Calculated properties

r2SCAN meta-GGA predicts that Cu9Co8Se16 [I-42m] has a crystal density of 5.75 g/cc, a decomposition energy (negative if stable) of 75 meV per atom, a cohesive energy of the solid of 3.66 eV atom⁻¹ and a total density of states (TDOS) at EF of 0.28 per eV per atom.
r2SCAN meta-GGA gives CaIn₃Ge₄ [P2₁/m] a crystal density of 5.38 g/cc, a decomposition energy (negative if stable) of 40 meV per atom, a cohesive energy of the solid of 3.29 eV atom⁻¹ and a total density of states (TDOS) at EF of 0.16 per eV per atom.
r2SCAN meta-GGA gives Y₆B [Pmma] a crystal density of 4.42 g/cc, a decomposition energy (negative if stable) of 20 meV per atom, a cohesive energy of the solid of 4.53 eV atom⁻¹ and a total density of states (TDOS) at EF of 0.74 per eV per atom.
r²SCAN+U gives CuMnTeO₄F₂ [Pna2₁] a crystal density of 5.36 g/cc and a decomposition energy (negative if stable) of 56 meV per atom.
r²SCAN+rVV10 predicts that Bi3O2SeSCl [I4mm] has a crystal density of 7.78 g/cc, a decomposition energy (negative if stable) of 16 meV per atom and a cohesive energy of the solid of 3.59 eV atom⁻¹.
r²SCAN+rVV10 gives VAu3 [P4/mmm] a crystal density of 16.09 g/cc, a cohesive energy of the solid of 4.22 eV atom⁻¹ and a total density of states (TDOS) at EF of 0.367 per eV per atom.
r²SCAN+rVV10 predicts that Ga₂SiTe₅ [Imm2] has a crystal density of 5.35 g/cc, a decomposition energy (negative if stable) of 29 meV per atom and a cohesive energy of the solid of 3.17 eV atom⁻¹.
r²SCAN+rVV10 predicts that AuScTe₃ [P2₁/m] has a crystal density of 7.10 g/cc, a decomposition energy (negative if stable) of 43 meV per atom, a cohesive energy of the solid of 3.82 eV atom⁻¹ and a total density of states (TDOS) at EF of 0.22 per eV per atom.
r2SCAN meta-GGA gives Mg₂FeZnGe₂ [P4/nmm] a crystal density of 5.09 g/cc, a decomposition energy (negative if stable) of 52 meV per atom, a cohesive energy of the solid of 3.03 eV atom⁻¹ and a total density of states (TDOS) at EF of 0.17 per eV per atom.
r2SCAN meta-GGA gives Ca₅VP₄ [C2/m] a crystal density of 2.51 g/cc, a decomposition energy (negative if stable) of 59 meV per atom, a cohesive energy of the solid of 4.07 eV atom⁻¹ and a total density of states (TDOS) at EF of 0.15 per eV per atom.
r2SCAN meta-GGA predicts that Nb₂V₄O₉ [P1] has a crystal density of 5.51 g/cc, a decomposition energy (negative if stable) of 65 meV per atom and a cohesive energy of the solid of 6.40 eV atom⁻¹.
r2SCAN meta-GGA gives CuGa [P3̄m1] a crystal density of 7.94 g/cc, a cohesive energy of the solid of 3.43 eV atom⁻¹ and a total density of states (TDOS) at EF of 0.263 per eV per atom.
r²SCAN+U gives Cr2MoO6 [Pbcn] a crystal density of 5.28 g/cc and a decomposition energy (negative if stable) of 56 meV per atom.
r²SCAN+rVV10 predicts that SO₂ [Aea2] has a crystal density of 2.09 g/cc, a decomposition energy (negative if stable) of -32 meV per atom and a cohesive energy of the solid of 3.99 eV atom⁻¹. In the lab, SO2 (phase not stated) shows a density of 1.928 g/cm³ (82 K).
r2SCAN meta-GGA predicts that TiIr2O6 [Cmmm] has a crystal density of 9.21 g/cc, a decomposition energy (negative if stable) of 33 meV per atom, a cohesive energy of the solid of 5.71 eV atom⁻¹ and a total density of states (TDOS) at EF of 0.39 per eV per atom.
r2SCAN meta-GGA predicts that AgZn₅C₃ [Pmc2₁] has a crystal density of 6.56 g/cc, a decomposition energy (negative if stable) of 32 meV per atom and a total density of states (TDOS) at EF of 0.14 per eV per atom.